Simulation summary

Compound & System & Theory & Remark & Intrinsic-atomic-orbital (IAO) charge of Si (ground state) [e] \\
\hline
SiO$_{2}$/Si(110) structure after nitridation & Si atom (bonded to 3 O at 1.61 to 1.64 Å and 1 Si at 2.39 Å; 1.5 Å into the amorphous SiO2 from the interface) in a stack & HSE & one small model of the interface & 1.49 \\